Calculated properties

Calculations on the Ca$_{\mathrm{Rb}}$ defect in orthorhombic BaRbBr$_{3}$ (Pmmn, orthorhombic) (on 1 of 6 sublattice sites) with HSE06 yield a computed widest DOS gap near the Fermi level E$_{F}$ of 4.297 eV, a computed E$_{gap}$ (HOMO-LUMO) of 0.560 eV, a net μ$_{spin}$ per cell of 1 Bohr magnetons and a largest local spin magnetic moment μ$_{spin}$ of 0.069 Bohr magnetons.
Calculations on the neutral V$_{\mathrm{Ag}}$ defect (4-fold site) in orthorhombic Ag$_{5}$SrSe$_{4}$ (Immm, orthorhombic) (periodic cell with 30 atoms) with vdW-DF3-opt2 yield a density of electronic states g(E) within roughly 0.4 eV on either side of the Fermi level of 0.430 states/eV per atom.